Computed values

| Crystal | Symmetry | Method | Average nearest-neighbor distance at the 5-coordinate V site [Å] |
|---|---|---|---|
| V2O5 (vanadium pentoxide) | C2/m | PBEsol | 1.825 |